First-principles data

[r2SCAN+U] LiCuFeF6 in C2: formation energy from the elements = -2.48 eV/atom
[r2SCAN+rVV10] ScInS2 in R-3m: formation energy from the elements = -1.51 eV/atom
[r2SCAN+U] BeF9Ni2 in P1: formation energy from the elements = -2.07 eV/atom
[HSE06] Ba2LaO6Ru in R-3: formation energy from the elements = -2.46 eV/atom
[r2SCAN+rVV10] InLi3Si2Zn in I212121: formation energy from the elements = -0.22 eV/atom
[r2SCAN] Bi2Ge3O12Pb3 in P63/m: formation energy from the elements = -1.55 eV/atom
[PBE] Te3Ti5 in P63/mcm: formation energy from the elements = -0.39 eV/atom
[r2SCAN] Fe3GeKO7 in P3: formation energy from the elements = -1.78 eV/atom
[r2SCAN+rVV10] Hf3LuN5 in Cm: formation energy from the elements = -1.94 eV/atom
[PBEsol] NaCl-type lanthanum monotelluride: formation energy from the elements = -1.60 eV/atom; vs measured: formation enthalpy = -279.2 kJ/mol (298 K, Knudsen effusion mass spectrometry)
[r2SCAN+rVV10] Br3FPdRb2 in Amm2: formation energy from the elements = -1.59 eV/atom
[PBE] Co7Mn5Si4 in P-43m: formation energy from the elements = -0.40 eV/atom